Calculated properties

## wurtzite GaN in P63mc, As on N's site next to Li on Ga's site, charge -1, spin 1/2, about C3v symmetry, nucleus: Ga with 4 N at 1.96 to 1.97 Å, 3.49 Å from the atom with the most spin
PBEsol on HSE06 geometries results
quadrupole coupling eQVzz/h of ⁶⁹Ga: 5.29 MHz
net spin on the atom (in its Voronoi cell): 0.005 electrons